When the (0 1 0) surface of orthorhombic intermetallic Ca$_2$Ni [Pnma, #62] (5.9 Å film) is calculated with HSE, the workfunction is 2.82 eV.